First-principles data

an N dangling bond (backed by three Ga) with S in place of the N near the interface of HfO2 on GaN(0001), 1.2 Å into the GaN from interface 2, the N face, (000-1), of GaN against HfO2 by r²SCAN (remark: one site in one model; not checked against measurements) => passivation reaction energy (negative if exothermic) exchanging atoms with orthorhombic S8 and N2 molecules (Fermi level at mid-gap of GaN) -0.75 eV
Ga3-coordinated S that takes the place of an N dangling-bond atom near the interface of SiO2 deposited on polar-face Al0.25Ga0.75N, interface 2 (SiO2 on N-polar Al0.25Ga0.75N(000-1)), 1.1 Å into the Al0.25Ga0.75N by r²SCAN (remark: one site in one model; not checked against measurements) => passivation reaction energy (negative if exothermic) exchanging atoms with orthorhombic S8 and N2 molecules (Fermi level at mid-gap of Al0.25Ga0.75N) -0.76 eV